DFT results

[r2SCAN] A15 Mo3Ge (Pm-3n), (221) surface: surface formation energy = 2.8 J/m²
[r²SCAN+rVV10] CuNb2Si2 (C2/m), (001) surface: surface formation energy = 2.2 J/m²